Calculated properties

According to r2SCAN+rVV10, CuAlI4 (space group P-43m) has a net magnetization of 0.00 μ_B/atom.